Simulation summary

Q: What does PBEsol give for TaScSbP [P-6m2] (P-6m2 chemical order, 5% hetero-pairs)?
A: The enthalpy of formation is -0.83 eV atom⁻¹.